{"formula": "CuCdAlS3", "sg": "Cm, #8", "xc": "HSE", "calculated band gap [eV]": 1.9}